Computed values

Within r2SCAN+rVV10, triclinic BaAg2SbCl8 (P-1) is found to have a mean Bader charge on silver atoms of 0.70 e, a mean Bader charge on barium atoms of 1.64 e, a mean Bader charge on antimony atoms of 1.82 e and a mean Bader charge on chlorine atoms of -0.61 e. monoclinic VSe4I (C2/c) was studied in r2SCAN+rVV10, where its vanadium 3d density of states at the Fermi energy per eV per vanadium atom equals 0.74, its selenium 4p density of states at the Fermi energy per eV per selenium atom equals 0.046 and its iodine 5p density of states at the Fermi energy per eV per iodine atom equals 0.27. Within HSE06, triclinic NpH3CPO5 (P-1) is found to have a largest absolute integrated magnetization in any Np atomic sphere of 0.78 μB. hexagonal Pd2SnSb (P-6m2) was studied in r²SCAN, where its theoretical band gap with SOC equals 0.00 eV. triclinic AcB2O4Br (P-1) was studied in r²SCAN, where its electron DOS effective mass equals 3.1 m₀, its effective density of states for electrons at T = 300 K equals 1.4e+20 per cm³, its gap to the next-higher conduction band equals 0.01 eV, its mh equals 1.8 m₀, its mh* (DOS) equals 6.0 m₀ and its effective density of states for holes at T = 300 K equals 3.7e+20 per cm³. triclinic C32H32N2O4S4 (P-1) was studied in r2SCAN+rVV10, where its conduction-band effective mass at 18° to the b direction equals 1.5 m₀ and its mn* at 19° to the bc-plane normal equals 4.3 m₀. Within r2SCAN+U, FeSn(BO3)2 (P-1) is found to have a G-modulus of 65.7 GPa, a Young modulus of 174 GPa, a ν of 0.32, a density ρ of 4.92 g/cm^3, a hydrostatic bulk modulus of 155 GPa and a universal anisotropy index A^U of 1.6. monoclinic Cs2SnH4F10 (P2_1/c) was studied in r²SCAN, where its mean Bader charge on cesium atoms equals 0.95 e, its mean Bader charge on tin atoms equals 2.83 e, its mean Bader charge on hydrogen atoms equals 0.75 e and its mean Bader charge on fluorine atoms equals -0.77 e.